DFT results

Formula & Symmetry & System & Theory & Work function φ [eV] \\
\hline
LaZn2AlGe(001) surface & P4/nmm, #129 & half a plane of Ge termination above 2 Zn & r2SCAN meta-GGA & 5.04 \\
SmCoIn5 & P4/mmm & (100) surface, ending in half a plane of In over SmCoIn2 & r2SCAN meta-GGA & 4.14 \\
SrIrIn5(100) surface & P4/mmm, #123 & half a plane of In termination above SrIrIn2 & r2SCAN meta-GGA & 3.77 \\
LaZn2(101) surface & Imma, #74 & half a plane of Zn termination above 2 Zn & r2SCAN meta-GGA & 3.95 \\